Simulation summary

ZnGeN2 (space group P3m1), neutral antisite Zn on the Ge sublattice, 36 atoms/cell / DFT (PBEsol) / mean outward NN displacement Δr around the defect: 0.121 angstrom / maximum host-atom displacement: 0.123 angstrom
ThCu2 (space group P6/mmm), neutral Th monovacancy, 36 atoms/cell / DFT (r2SCAN) / mean outward NN displacement Δr around the defect: -0.042 angstrom / maximum host-atom displacement: 0.132 angstrom